Y3Co8Ga (space group No. 160) was studied in r²SCAN, where its formation energy equals -0.10 eV/atom. rozenite (FeSO4·4H2O) was studied in r²SCAN+U+rVV10, where its magnetic moment equals 0.00 μB/atom. Ba2Au3Ga4Al (space group No. 115) was studied in r²SCAN, where its interband ε2 (0.5 eV) equals 72, its interband ε2 (0.75 eV) equals 36, its interband ε2 (1 eV) equals 25, its interband ε2 (1.25 eV) equals 20, its interband ε2 (1.5 eV) equals 21 and its interband ε2 (2 eV) equals 21. Within r²SCAN shifted to the HSE06 gap, Zr3Pt4Sb4 (space group No. 121) is found to have a calculated onset above band gap of 0.57 eV, an onset of direct absorption at 10 per μm of 2.18 eV, a direct absorption at 589 nm of 4.4 per μm and an efficiency of an ideal solar cell 0.5 μm thick by direct absorption of 15.4 %.